Simulation summary

crystal, symmetry, case, method, largest principal value of the r2SCAN BTE lattice thermal conductivity tensor at 500 K [W/mK], "isotopically pure average lattice thermal conductivity at 500 K (r2SCAN, BTE) [W/mK]", "Γ_4ph/Γ_total of heat-carrying phonons at 500 K (r2SCAN, BTE) [%]", "Λ_50 at 500 K (phonon BTE, r2SCAN) [nm]", lattice thermal conductivity κ_a at 500 K from r2SCAN BTE calculations [W/mK], "κ_lat,b (500 K, BTE, r2SCAN) [W/mK]"
CdMgS4Zn2, "I-42m, #121", temperature: 500, DFT (r2SCAN), 6.21, 6.10, 19.9, 111.3, 6.21, 6.21